Calculated properties

r2SCAN on HSE06 geometries gives Tc on Zn's site in wurtzite ZnO (P63mc) (charge +3, spin 1, about C3v symmetry, nucleus: O with 1 Tc at 1.83 Å and 3 Zn at 2.13 to 2.24 Å, 1.83 Å from the atom with the most spin, mean of 3 alike) an oxygen-17 quadrupole coupling constant (QCC) of 3.96 MHz and a Voronoi atomic spin population ρ of 0.088 electrons.

r2SCAN on HSE06 geometries gives a Ti substitutional on Mg neighboring an O-site vacancy in magnesium oxide (MgO) (charge -1, spin 3/2, about C4v symmetry, nucleus: O with 5 Mg at 2.07 to 2.09 Å and 1 Ti at 2.36 Å, 2.36 Å from the atom with the most spin) an oxygen-17 quadrupole coupling constant (QCC) of -0.14 MHz and a Voronoi atomic spin population ρ of 0.022 electrons.

r2SCAN on HSE06 geometries gives a Zn substitutional on Al neighboring H in an interstitial position in α-Al2O3 (R-3c) (charge -1, spin 1/2, about C3 symmetry, nucleus: O with 4 Al at 1.88 to 1.99 Å and 1 H at 2.04 Å, 2.04 Å from the atom with the most spin, mean of 3 alike) (remark: this charge is never the stable one) an oxygen-17 quadrupole coupling constant (QCC) of 2.18 MHz and a Voronoi atomic spin population ρ of 0.051 electrons.

r2SCAN on HSE06 geometries predicts that an Os substitutional on Si in alpha-quartz SiO2 (P3221) (charge -1, spin 3/2, about C2 symmetry, nucleus: O with 1 Si at 1.60 Å and 1 Os at 1.94 Å, 1.94 Å from the atom with the most spin, mean of 2 alike) (remark: the sign means little, as η is near 1) has an oxygen-17 quadrupole coupling constant (QCC) of -3.74 MHz.

r2SCAN on HSE06 geometries predicts that a La substitutional on Hf neighboring a La substitutional on Hf in hafnon (HfSiO4) (charge 0, spin 1, about C1 symmetry, nucleus: O with 1 Si at 1.61 Å and 2 La at 2.35 to 2.39 Å, 5.57 Å from the atom with the most spin) (remark: the defect's images may have set the spin's place) has an oxygen-17 quadrupole coupling constant (QCC) of -3.99 MHz and a Voronoi atomic spin population ρ of 0.258 electrons.

r2SCAN on HSE06 geometries predicts that a Ni substitutional on Zr in monoclinic ZrO2 (charge -1, spin 1/2, about C1 symmetry, nucleus: O with 1 Ni at 2.00 Å and 3 Zr at 2.18 to 2.30 Å, 2.0 Å from the atom with the most spin) has an oxygen-17 quadrupole coupling constant (QCC) of -4.04 MHz and a Voronoi atomic spin population ρ of -0.033 electrons.

PBEsol on HSE06 geometries predicts that an Y substitutional on Hf neighboring Li in an interstitial position in baddeleyite-type HfO2 (charge +1, spin 1/2, about C1 symmetry, nucleus: O with 3 Hf at 2.03 to 2.18 Å, 2.75 Å from the atom with the most spin) (remark: a lower, rearranged state exists; the sign means little, as η is near 1) has an oxygen-17 quadrupole coupling constant (QCC) of -1.32 MHz.

PBEsol on HSE06 geometries predicts that La on Zr's site next to a vacancy of O in ZrSiO4 (I41/amd) (charge 0, spin 1/2, about Cs symmetry, nucleus: O with 1 Si at 1.63 Å and 2 Zr at 2.13 to 2.34 Å, 3.3 Å from the atom with the most spin, mean of 2 alike) (remark: this charge is never the stable one; the sign means little, as η is near 1) has an oxygen-17 quadrupole coupling constant (QCC) of -2.67 MHz.

DD-PBE0 on HSE06 geometries predicts that a W substitutional on Hf in hafnium zirconium oxide (HfZrO4) (Pc) (polar orthorhombic phase, Hf and Zr in alternate (001) planes, charge -1, spin 3/2, about C1 symmetry, nucleus: O with 1 Zr at 2.11 Å, 1 Hf at 2.12 Å and 1 W at 2.13 Å, 2.13 Å from the atom with the most spin) (remark: the sign means little, as η is near 1) has an oxygen-17 quadrupole coupling constant (QCC) of 2.09 MHz.

r2SCAN on HSE06 geometries gives a Hg substitutional on Ge in rutile GeO2 (charge +1, spin 1/2, about D2h symmetry, nucleus: O with 3 Ge at 1.86 to 1.89 Å, 4.38 Å from the atom with the most spin, mean of 2 alike) an oxygen-17 quadrupole coupling constant (QCC) of 7.96 MHz and a Voronoi atomic spin population ρ of 0.041 electrons.

DFT-HSE06 gives a Fe substitutional on Ga in β-Ga2O3 (C2/m) (charge -1, spin 2, on the Ga site with 6 O at a mean 2.00 Å, about Cs symmetry, nucleus: O with 3 Ga at 1.84 to 2.04 Å and 1 Fe at 2.10 Å, 2.1 Å from the atom with the most spin, mean of 3 alike) (remark: the sign means little, as η is near 1) an oxygen-17 quadrupole coupling constant (QCC) of 3.42 MHz and a η of 0.94.

r2SCAN on HSE06 geometries gives Al on Y's site next to Al on Y's site in cubic Y2O3 (Ia-3) (charge +1, spin 1/2, on the Y site with 6 O at a mean 2.28 Å and the Y site with 6 O at a mean 2.28 Å, about C1 symmetry, nucleus: O with 1 Al at 1.97 Å and 2 Y at 2.50 to 2.52 Å, with the most spin) (remark: a lower, rearranged state exists) an oxygen-17 quadrupole coupling constant (QCC) of -12.3 MHz and a Voronoi atomic spin population ρ of 0.761 electrons.

r2SCAN on HSE06 geometries gives a Mg substitutional on In neighboring a Mo substitutional on In in c-In2O3 (charge +1, spin 1/2, on the In site with 6 O at a mean 2.18 Å and the In site with 6 O at a mean 2.19 Å, about C1 symmetry, nucleus: O with 1 Mo at 1.97 Å and 3 In at 2.27 to 2.36 Å, 1.97 Å from the atom with the most spin) an oxygen-17 quadrupole coupling constant (QCC) of 2.23 MHz and a Voronoi atomic spin population ρ of 0.044 electrons.

r2SCAN on HSE06 geometries predicts that a N substitutional on O neighboring a N substitutional on O in indium gallium zinc oxide (InGaZnO4) (P2/m) (Ga and Zn ordered in rows, charge +1, spin 1/2, on the O site with 2 Ga and 2 Zn at a mean 1.99 Å and the O site with 2 Ga and 2 Zn at a mean 1.99 Å, about C2h symmetry, nucleus: O with 2 Ga at 1.88 to 2.16 Å and 2 Zn at 1.97 to 1.99 Å, 3.32 Å from the atom with the most spin, mean of 4 alike) (remark: the sign means little, as η is near 1) has an oxygen-17 quadrupole coupling constant (QCC) of 2.50 MHz.

r2SCAN on HSE06 geometries gives vanadium (V, which isn't a vacancy) on Ti's site in rutile TiO2 (P42/mnm) (charge -1, spin 1, about D2h symmetry, nucleus: O with 2 Ti at 1.89 to 1.92 Å and 1 V at 2.01 Å, 2.01 Å from the atom with the most spin, mean of 4 alike) an oxygen-17 quadrupole coupling constant (QCC) of 1.36 MHz and a Voronoi atomic spin population ρ of 0.015 electrons.